At the r2SCAN level, Pd3S2 in #15 shows a mean Bader atomic volume of palladium of 16.6 Å^3 and a mean Bader atomic volume of sulfur of 16.8 Å^3.
At the r2SCAN+rVV10 level, CuNaBr4 in #14 shows a mean Bader atomic volume of sodium of 9.5 Å^3, a mean Bader atomic volume of copper of 12.6 Å^3 and a mean Bader atomic volume of bromine of 34.6 Å^3.
At the r2SCAN level, SnSc5S4 in #87 shows a mean Bader atomic volume of scandium of 11.2 Å^3, a mean Bader atomic volume of tin of 33.1 Å^3 and a mean Bader atomic volume of sulfur of 25.9 Å^3.
At the r2SCAN level, Pt2Rh4Y2B in #139 shows a mean Bader atomic volume of yttrium of 12.7 Å^3, a mean Bader atomic volume of rhodium of 17.1 Å^3, a mean Bader atomic volume of platinum of 19.6 Å^3 and a mean Bader atomic volume of boron of 6.0 Å^3.